Computed values

Calculations on acetylacetone (enol) adsorbed on GaAs(100)-(2×2), ending in As dimers with one H each (coverage 0.78 per nm², intact) with r2SCAN+rVV10 yield an E<sub>def</sub>,surf of 0.03 eV, an adsorbate contribution to the deformation energy of 0.01 eV, an interaction term of the adsorption energy, with adsorbate and surface in their deformed geometries of -0.68 eV and an E<sub>ads</sub>,nl (nonlocal dispersion part of the adsorption energy) of -0.41 eV.
Calculations on HBr adsorbate on a bare β-Si<sub>3</sub>N<sub>4</sub>(10-10) slab (coverage 0.76 per nm², intact) with r2SCAN+rVV10 (remark: at best metastable, as a reacted form is lower in r2SCAN+rVV10) yield an E<sub>def</sub>,surf of 0.22 eV, an adsorbate contribution to the deformation energy of 0.01 eV, an interaction term of the adsorption energy, with adsorbate and surface in their deformed geometries of -0.93 eV, an E<sub>ads</sub>,nl (nonlocal dispersion part of the adsorption energy) of -0.15 eV, an adsorption ΔZPE of 0.05 eV and a maximum harmonic frequency of the adsorbate of 2437 cm⁻¹.
With r2SCAN+rVV10, we obtain for the C<sub>2</sub>H<sub>6</sub> adsorption complex on clean Pd(111) (coverage 0.95 per nm², intact) an E<sub>def</sub>,surf of 0.00 eV, an adsorbate contribution to the deformation energy of 0.01 eV, an interaction term of the adsorption energy, with adsorbate and surface in their deformed geometries of -0.44 eV and an E<sub>ads</sub>,nl (nonlocal dispersion part of the adsorption energy) of -0.24 eV.
Calculations on SiMe2(NMe2)2 adsorbed on fluorinated bixbyite Y2O3(111), with 3.1 bridging F per nm² (coverage 0.52 per nm², intact) with r2SCAN+rVV10 yield an E<sub>def</sub>,surf of 0.18 eV, an adsorbate contribution to the deformation energy of 0.57 eV, an interaction term of the adsorption energy, with adsorbate and surface in their deformed geometries of -2.11 eV and an E<sub>ads</sub>,nl (nonlocal dispersion part of the adsorption energy) of -0.69 eV.
With r2SCAN+rVV10, we obtain for MoCl<sub>5</sub>/GaN(0001) with NH<sub>2</sub> and NH<sub>3</sub> on the top-layer Ga atoms in a 3:1 ratio (coverage 0.95 per nm², intact) (remark: the gap nearly closes, so it's sensitive to the cell and method; the slab has an unscreened polarization field) an E<sub>def</sub>,surf of 0.02 eV, an adsorbate contribution to the deformation energy of 0.08 eV, an interaction term of the adsorption energy, with adsorbate and surface in their deformed geometries of -0.75 eV, an E<sub>ads</sub>,nl (nonlocal dispersion part of the adsorption energy) of -0.41 eV, an adsorption ΔZPE of 0.01 eV and a maximum harmonic frequency of the adsorbate of 458 cm⁻¹.
With r2SCAN+rVV10, we obtain for PH3 adsorbed on bare tetragonal W2N(001), of the β-Mo2N type (coverage 0.68 per nm², intact) (remark: the surface is metastable, as it has a lower form; at best metastable, as a reacted form is lower in r2SCAN+rVV10) an E<sub>def</sub>,surf of 0.16 eV, an adsorbate contribution to the deformation energy of 0.04 eV, an interaction term of the adsorption energy, with adsorbate and surface in their deformed geometries of -1.78 eV, an E<sub>ads</sub>,nl (nonlocal dispersion part of the adsorption energy) of -0.23 eV, an adsorption ΔZPE of 0.09 eV and a maximum harmonic frequency of the adsorbate of 2412 cm⁻¹.
With r2SCAN+rVV10, we obtain for SiH2(NHtBu)2 adsorbed on Si(111), with one Cl on each top Si atom (coverage 0.65 per nm², intact) an E<sub>def</sub>,surf of 0.00 eV, an adsorbate contribution to the deformation energy of 0.07 eV, an interaction term of the adsorption energy, with adsorbate and surface in their deformed geometries of -0.57 eV and an E<sub>ads</sub>,nl (nonlocal dispersion part of the adsorption energy) of -0.42 eV.
Calculations on MgCp2 adsorbed on 4H-SiC(0001), with one H on each top Si atom (coverage 1.02 per nm², intact) with r2SCAN+rVV10 yield an E<sub>def</sub>,surf of 0.00 eV, an adsorbate contribution to the deformation energy of 0.00 eV, an interaction term of the adsorption energy, with adsorbate and surface in their deformed geometries of -0.37 eV and an E<sub>ads</sub>,nl (nonlocal dispersion part of the adsorption energy) of -0.29 eV.
With r2SCAN+rVV10, we obtain for the CH<sub>4</sub> adsorption complex on clean Au(111) (coverage 0.86 per nm², intact) (remark: the real surface's reconstruction is left out) an E<sub>def</sub>,surf of 0.00 eV, an adsorbate contribution to the deformation energy of 0.00 eV, an interaction term of the adsorption energy, with adsorbate and surface in their deformed geometries of -0.18 eV, an E<sub>ads</sub>,nl (nonlocal dispersion part of the adsorption energy) of -0.13 eV, an adsorption ΔZPE of 0.01 eV and a maximum harmonic frequency of the adsorbate of 3136 cm⁻¹.
With r2SCAN+rVV10, we obtain for graphite(0001) surface with O<sub>3</sub> adsorbed (coverage 0.77 per nm², intact) an E<sub>def</sub>,surf of 0.00 eV, an adsorbate contribution to the deformation energy of 0.03 eV, an interaction term of the adsorption energy, with adsorbate and surface in their deformed geometries of -0.46 eV, an E<sub>ads</sub>,nl (nonlocal dispersion part of the adsorption energy) of -0.14 eV, an adsorption ΔZPE of 0.00 eV and a maximum harmonic frequency of the adsorbate of 1127 cm⁻¹.
With r2SCAN+rVV10, we obtain for SiMe2Cl2 adsorbed on bare monoclinic ZrO2(-111) (coverage 0.75 per nm², intact) (remark: at best metastable, as a reacted form is lower in r2SCAN+rVV10) an E<sub>def</sub>,surf of 0.09 eV, an adsorbate contribution to the deformation energy of 0.09 eV, an interaction term of the adsorption energy, with adsorbate and surface in their deformed geometries of -1.05 eV and an E<sub>ads</sub>,nl (nonlocal dispersion part of the adsorption energy) of -0.44 eV.
Calculations on aniline adsorbed on hydroxylated MgO(111), with 13.1 bridging OH per nm² (coverage 1.09 per nm², intact) with r2SCAN+rVV10 yield an E<sub>def</sub>,surf of 0.19 eV, an adsorbate contribution to the deformation energy of 0.06 eV, an interaction term of the adsorption energy, with adsorbate and surface in their deformed geometries of -0.86 eV and an E<sub>ads</sub>,nl (nonlocal dispersion part of the adsorption energy) of -0.35 eV.
Calculations on N2H4 adsorbed on Ge(100)-(2×1), with one OH and one H on each dimer, and every OH on the same side of the row (coverage 0.78 per nm², intact) with r2SCAN+rVV10 yield an E<sub>def</sub>,surf of 0.10 eV, an adsorbate contribution to the deformation energy of 0.01 eV, an interaction term of the adsorption energy, with adsorbate and surface in their deformed geometries of -0.96 eV, an E<sub>ads</sub>,nl (nonlocal dispersion part of the adsorption energy) of -0.20 eV, an adsorption ΔZPE of 0.07 eV and a maximum harmonic frequency of the adsorbate of 3528 cm⁻¹.
Calculations on OH adsorbed on Pt(111)-(2×2)-O with 0.25 ML O in fcc hollows (coverage 0.94 per nm², intact) with r2SCAN+rVV10 (remark: the program warned about an electronic state) yield an E<sub>def</sub>,surf of 0.04 eV, an adsorbate contribution to the deformation energy of 0.00 eV, an interaction term of the adsorption energy, with adsorbate and surface in their deformed geometries of -2.28 eV, an E<sub>ads</sub>,nl (nonlocal dispersion part of the adsorption energy) of -0.15 eV, an adsorption ΔZPE of 0.12 eV and a maximum harmonic frequency of the adsorbate of 3732 cm⁻¹.
With r2SCAN+rVV10, we obtain for NH<sub>2</sub> adsorbed on fluorinated bixbyite In<sub>2</sub>O<sub>3</sub>(111) with 3.4 bridging F per nm² (coverage 0.56 per nm², intact) an E<sub>def</sub>,surf of 0.13 eV, an adsorbate contribution to the deformation energy of 0.05 eV, an interaction term of the adsorption energy, with adsorbate and surface in their deformed geometries of -1.33 eV, an E<sub>ads</sub>,nl (nonlocal dispersion part of the adsorption energy) of -0.13 eV and an adsorption ΔZPE of 0.12 eV.
With r2SCAN+rVV10, we obtain for HBr adsorbed on fluorinated rutile GeO2(110), with 5.6 terminal F and 5.6 bridging F per nm² (coverage 0.93 per nm², intact) an E<sub>def</sub>,surf of 0.01 eV, an adsorbate contribution to the deformation energy of 0.00 eV, an interaction term of the adsorption energy, with adsorbate and surface in their deformed geometries of -0.28 eV, an E<sub>ads</sub>,nl (nonlocal dispersion part of the adsorption energy) of -0.12 eV, an adsorption ΔZPE of 0.03 eV and a maximum harmonic frequency of the adsorbate of 2593 cm⁻¹.
Calculations on amorphous HfO<sub>2</sub> with 6.7 F per nm², with adsorbed XeF<sub>2</sub> (coverage 0.84 per nm², intact) with r2SCAN+rVV10 (remark: one small patch, and a learned potential made the glass; the surface is metastable, as it has a lower form; at best metastable, as a reacted form is lower in r2SCAN+rVV10) yield an E<sub>def</sub>,surf of 0.18 eV, an adsorbate contribution to the deformation energy of 0.10 eV, an interaction term of the adsorption energy, with adsorbate and surface in their deformed geometries of -1.40 eV, an E<sub>ads</sub>,nl (nonlocal dispersion part of the adsorption energy) of -0.19 eV, an adsorption ΔZPE of 0.03 eV and a maximum harmonic frequency of the adsorbate of 566 cm⁻¹.
Calculations on acetic acid adsorbed on bare α-Al2O3(1-102) (coverage 0.82 per nm², intact) with r2SCAN+rVV10 (remark: at best metastable, as a reacted form is lower in r2SCAN+rVV10) yield an E<sub>def</sub>,surf of 1.31 eV, an adsorbate contribution to the deformation energy of 2.16 eV, an interaction term of the adsorption energy, with adsorbate and surface in their deformed geometries of -5.51 eV and an E<sub>ads</sub>,nl (nonlocal dispersion part of the adsorption energy) of -0.35 eV.
Calculations on Ti(NMe2)4 adsorbed on hydroxylated rutile SnO2(110), with 4.7 terminal OH and 4.7 bridging OH per nm² (coverage 0.78 per nm², intact) with r2SCAN+rVV10 (remark: the gap nearly closes, so it's sensitive to the cell and method; at best metastable, as a reacted form is lower in r2SCAN+rVV10) yield an E<sub>def</sub>,surf of 0.14 eV, an adsorbate contribution to the deformation energy of 0.16 eV, an interaction term of the adsorption energy, with adsorbate and surface in their deformed geometries of -1.18 eV and an E<sub>ads</sub>,nl (nonlocal dispersion part of the adsorption energy) of -0.66 eV.
With r2SCAN+rVV10, we obtain for aniline adsorbed on clean GaP(110) (coverage 0.80 per nm², intact) an E<sub>def</sub>,surf of 0.20 eV, an adsorbate contribution to the deformation energy of 0.07 eV, an interaction term of the adsorption energy, with adsorbate and surface in their deformed geometries of -1.71 eV and an E<sub>ads</sub>,nl (nonlocal dispersion part of the adsorption energy) of -0.30 eV.
Calculations on hexafluoroacetylacetone (enol) adsorbed on bare In0.5Ga0.5As(110) (coverage 0.69 per nm², intact) with r2SCAN+rVV10 (remark: the alloy is an ordered stand-in) yield an E<sub>def</sub>,surf of 0.67 eV, an adsorbate contribution to the deformation energy of 1.81 eV, an interaction term of the adsorption energy, with adsorbate and surface in their deformed geometries of -3.61 eV and an E<sub>ads</sub>,nl (nonlocal dispersion part of the adsorption energy) of -0.56 eV.
With r2SCAN+rVV10, we obtain for the B<sub>2</sub>H<sub>6</sub> adsorption complex on clean Cu(100) (coverage 0.99 per nm², intact) an E<sub>def</sub>,surf of 0.04 eV, an adsorbate contribution to the deformation energy of 0.07 eV, an interaction term of the adsorption energy, with adsorbate and surface in their deformed geometries of -0.55 eV and an E<sub>ads</sub>,nl (nonlocal dispersion part of the adsorption energy) of -0.23 eV.
With r2SCAN+rVV10, we obtain for ClF<sub>3</sub> adsorbed on bare hexagonal La<sub>2</sub>O<sub>3</sub>(0001) (coverage 0.83 per nm², intact) (remark: at best metastable, as a reacted form is lower in r2SCAN+rVV10) an E<sub>def</sub>,surf of 0.57 eV, an adsorbate contribution to the deformation energy of 0.78 eV, an interaction term of the adsorption energy, with adsorbate and surface in their deformed geometries of -3.33 eV, an E<sub>ads</sub>,nl (nonlocal dispersion part of the adsorption energy) of -0.24 eV, an adsorption ΔZPE of 0.01 eV and a maximum harmonic frequency of the adsorbate of 561 cm⁻¹.
Calculations on CHF<sub>3</sub> adsorbed on an α-cristobalite SiO<sub>2</sub>(101) slab carrying 4.9 F per nm² (coverage 0.61 per nm², intact) with r2SCAN+rVV10 yield an E<sub>def</sub>,surf of 0.01 eV, an adsorbate contribution to the deformation energy of 0.00 eV, an interaction term of the adsorption energy, with adsorbate and surface in their deformed geometries of -0.29 eV, an E<sub>ads</sub>,nl (nonlocal dispersion part of the adsorption energy) of -0.15 eV, an adsorption ΔZPE of 0.02 eV and a maximum harmonic frequency of the adsorbate of 3120 cm⁻¹.
With r2SCAN+rVV10, we obtain for iPrOH adsorbed on bare rutile TiO2(110) (coverage 0.87 per nm², intact) an E<sub>def</sub>,surf of 0.33 eV, an adsorbate contribution to the deformation energy of 0.11 eV, an interaction term of the adsorption energy, with adsorbate and surface in their deformed geometries of -1.95 eV and an E<sub>ads</sub>,nl (nonlocal dispersion part of the adsorption energy) of -0.36 eV.
Calculations on ClF<sub>3</sub> on hydroxylated w-ZnO(0001) with 5.6 bridge-bonded OH per nm² (coverage 0.92 per nm², intact) with r2SCAN+rVV10 (remark: partly dissociated, with a bond stretched by over 18%; the slab has an unscreened polarization field; at best metastable, as a reacted form is lower in r2SCAN+rVV10; a bond of the surface opens) yield an E<sub>def</sub>,surf of 1.48 eV, an adsorbate contribution to the deformation energy of 1.33 eV, an interaction term of the adsorption energy, with adsorbate and surface in their deformed geometries of -4.86 eV, an E<sub>ads</sub>,nl (nonlocal dispersion part of the adsorption energy) of -0.23 eV, an adsorption ΔZPE of 0.01 eV and a maximum harmonic frequency of the adsorbate of 613 cm⁻¹.
Calculations on adsorbed PH<sub>3</sub> on clean TiC(100) (coverage 0.82 per nm², intact) with r2SCAN+rVV10 (remark: at best metastable, as a reacted form is lower in r2SCAN+rVV10) yield an E<sub>def</sub>,surf of 0.04 eV, an adsorbate contribution to the deformation energy of 0.03 eV, an interaction term of the adsorption energy, with adsorbate and surface in their deformed geometries of -0.77 eV, an E<sub>ads</sub>,nl (nonlocal dispersion part of the adsorption energy) of -0.19 eV, an adsorption ΔZPE of 0.07 eV and a maximum harmonic frequency of the adsorbate of 2421 cm⁻¹.
Calculations on Ta(NtBu)(NEt2)3 adsorbed on a free monolayer of WS2 (coverage 0.72 per nm², intact) with r2SCAN+rVV10 yield an E<sub>def</sub>,surf of 0.00 eV, an adsorbate contribution to the deformation energy of 0.03 eV, an interaction term of the adsorption energy, with adsorbate and surface in their deformed geometries of -1.00 eV and an E<sub>ads</sub>,nl (nonlocal dispersion part of the adsorption energy) of -0.88 eV.
Calculations on DMAS/bare NiO(100) (coverage 0.73 per nm², intact) with r2SCAN+rVV10 (remark: no Hubbard U) yield an E<sub>def</sub>,surf of 0.49 eV, an adsorbate contribution to the deformation energy of 2.13 eV, an interaction term of the adsorption energy, with adsorbate and surface in their deformed geometries of -4.58 eV and an E<sub>ads</sub>,nl (nonlocal dispersion part of the adsorption energy) of -0.51 eV.
With r2SCAN+rVV10, we obtain for GaEt3 adsorbed on W(110), with half a layer of O in threefold hollows (2×1) (coverage 0.88 per nm², intact) an E<sub>def</sub>,surf of 0.04 eV, an adsorbate contribution to the deformation energy of 0.18 eV, an interaction term of the adsorption energy, with adsorbate and surface in their deformed geometries of -1.38 eV and an E<sub>ads</sub>,nl (nonlocal dispersion part of the adsorption energy) of -0.75 eV.
With r2SCAN+rVV10, we obtain for Ti(OiPr)4 adsorbed on bare Si0.5Ge0.5(100), with buckled dimers (p(2×2)) (coverage 0.41 per nm², intact) (remark: one random arrangement of the alloy) an E<sub>def</sub>,surf of 0.89 eV, an adsorbate contribution to the deformation energy of 1.81 eV, an interaction term of the adsorption energy, with adsorbate and surface in their deformed geometries of -5.43 eV and an E<sub>ads</sub>,nl (nonlocal dispersion part of the adsorption energy) of -0.90 eV.